First-principles data

## silicon (100) surface in the 2×1 reconstruction with one hydrogen atom at each end of every dimer, etch step (*Si)2(*SiH)Si• + Cl2(g) → (*Si)2(*SiH)SiCl + Cl(g) (the dangling bond taking Cl from Cl2), in-plane cell area of 1.18 nm²
r²SCAN+rVV10 results
remark: its k-points omit Γ, so the gap may be too wide
theoretical E_g of the thin slab before reaction, surface states included: 1.13 eV
theoretical thin-slab energy gap at the reaction saddle point, taking surface states into account: 0.21 eV

## HfSiO4 in I41/amd, F on O's site next to a vacancy of O, charge +3, atom: F with 2 Hf at 2.09 to 2.20 Å and 2 O at 2.40 to 2.53 Å, part of the defect
HSE06 ΔSCF on r²SCAN geometries results
remark: such values missed their lab check, which had only other elements
ΔE_B(F 1s) relative to F_O (q = +1): -2.63 eV

## monoclinic HfO2 in P21/c, Mg atom occupying a Hf lattice site adjacent to Cu at an interstitial site, charge -3, atom: Mg with 7 O at 2.08 to 2.55 Å and 1 Cu at 2.53 Å, part of the defect
PBEsol ΔSCF on r²SCAN geometries results
remark: such values missed their lab check, which had only other elements; the frozen core may make Mg's shifts 10 to 20% too large
ΔE_B(Mg 2p) relative to Mg_Hf (q = -2): -0.04 eV

## amorphous Ga-Zn oxide (Ga:Zn = 5:1), Ga atom (bonded to 4 O; 2.49 Å from the defect) at interstitial H (charge +1; as a hydroxyl; nearest metals Ga at 2.4 Å, Ga at 2.5 Å, Ga at 2.9 Å, Ga at 3.1 Å and Zn at 3.3 Å)
LAK on r²SCAN geometries results
remark: such values missed their lab check; a learned potential made the glass
NQCC C_Q for Ga-71: -20.9 MHz

## gaseous SnH2(iPr), name: dihydrido(isopropyl)tin
binary-encounter-Bethe (BEB) theory on G0W0 levels//ωB97X-D3(BJ) results
remark: this method missed its lab check
maximum of the total ionization cross section σ_ion(E) for electron collisions: 14.4 Å²

## first transition state in the aqueous cleavage of the Si-O bond of Si(OH)3-OAs(OH)2 (a cluster model of arsenic-doped oxide) by H2F3⁻, 3 further explicit waters, etchant at 1 mol/L, associative path; at this point: Si-F forms and H transfer
ωB97M-V/SMD//B3LYP-D4 results
Si-O Wiberg bond order (bond to the leaving group): 0.68
central Si atomic charge (IAO): 1.90 e
IAO atomic charge on the departing O atom: -0.97 e
Wiberg bond index (WBI) for the incipient Si–F bond: 0.19

## COOH adsorbate on Rh(111) with a preadsorbed Me-amd density of 2.5 nm⁻², 1.57 nm² cell, Me-amd: N,N'-dimethylacetamidinate
optB88-vdW//rev-vdW-DF2 results
remark: the same calculation in rev-vdW-DF2 missed its lab check on clean surfaces; the clean surface's cell may differ in width
change in adsorption energy relative to the clean surface (positive = weaker binding): -0.34 eV

## Mo(110) with 8.0 F per nm² on its terrace, etch step *MoF5 + *F → MoF6(g) (the Mo is an adatom, and takes F from the terrace), 1.12 nm² cell
r²SCAN+rVV10 results
remark: the saddle may be that of another motion
r(Mo-F) at the TS, bond formed: 2.34 Å
Mo-F separation at the saddle point (bond broken in the reaction): 3.56 Å
lower bound on the barrier's imaginary frequency along the reaction coordinate at the transition state: 52 cm^-1

## silicon oxidation by aqueous H2SO5 in the cluster approximation (Si-Si bond of SiH(OH)2-SiH3), extra explicit H2O: 3, etchant: 1 M and preassociated, oxidation: single-step
r²SCAN-D4/SMD//B3LYP-D4 results
remark: this method missed its lab check
free energy of activation ΔG_act (25 °C, max. rise from reactants or any prior minimum): 60.3 kJ mol⁻¹
base-10 logarithm of the per-bond Eyring rate in s⁻¹ at 25 °C and a pre-associated etchant concentration of 1 mol L⁻¹: 2.2

## Sn on Zn's site near the interface of amorphous Al2O3 on amorphous InGaZn4O7, 1.4 Å into the amorphous InGaZn4O7 from interface 2, at a site bonded to 4 O
HSE06 results
remark: one site in one model; one charge is only metastable; the glass itself may hold the carrier; includes a wider rearrangement of the stack; not converged with the cell's size; this method missed its lab check
+2/+1 CTL referenced to the VBM of amorphous InGaZn4O7: 2.69 eV
E_C − E_t (+2/+1, a-InGaZn4O7): -0.21 eV
+2/+1 CTL referenced to the VBM of amorphous Al2O3: 2.83 eV
E_C − E_t (+2/+1, a-Al2O3): 2.61 eV

## substrate-free (10-10) slab of 4 cation planes cut from hexagonal La2O3 (space group P-3m1), 2×1 slab with H2O adsorbed on both sides, 2 per 48 Å² on each, indexed to a 3.9 × 3.9 × 6.1 Å cell
HSE06 on r²SCAN+rVV10 geometries results
remark: not checked against measurements
energy relative to bulk h-phase (P-3m1) and molecular H2O at 0 K: -24.6 meV per cation

## Si3H8* + F* → SiH3SiH2SiH2* + HF* on Si-terminated C54-TiSi2(111) at a precoverage of 13.2 F/nm², A = 1.36 nm²
RPBE//rev-vdW-DF2 results
remark: the layer has a lower arrangement that the search missed; the barrier may be too high, as the path starts above the reactants' lowest state; the surface itself rearranges; the layer rearranges into a lower form than its reference; the search may have missed a lower arrangement of the layer; may include a further rebuilding of the surface; the layer is metastable; it binds differently on the clean surface
ΔE_a,app (covered − clean), with gas-phase reference states: 0.56 eV